Simulation summary

| Compound | Symmetry | Method | Result |
|---|---|---|---|
| LiMgBe2H7 | C2 | DFT-r2SCAN | ρ 1.00 g/cm³; energy above the convex hull of competing phases 8 meV per atom; E_coh per atom 2.69 eV per atom |
| Tl3Co4F13 | I4/mmm | DFT-r2SCAN | ρ 6.81 g/cm³; energy above the convex hull of competing phases 72 meV per atom; E_coh per atom 3.92 eV per atom |
| Sr2Mn4SbP3 | P4mm | r2SCAN+rVV10 | ρ 4.83 g/cm³; E_coh per atom 4.01 eV per atom |
| Ca5Ni2B4N6 | C2 | DFT-PBE | ρ 3.24 g/cm³; energy above the convex hull of competing phases 40 meV per atom; E_coh per atom 5.44 eV per atom; DOS at E_F 0.05 per eV per atom |